DFT results

OH-terminated α-cristobalite SiO2(101) with 4.9 single Si-OH groups per nm², band of the Si-O stretch of OH bonded to Ga and Si (one mode per cell) at the reacting site after the step O-SiMe3* + GaMe3 → O-GaMe2* + SiMe4 (earlier: SiMe3(NMe2) binds at O-H and loses NMe2 as HNMe2), cell area 1.6 nm² by rev-vdW-DF2 (remark: such values missed their lab check in r2SCAN+rVV10; the product may have lower forms) => harmonic wavenumber 833 cm-1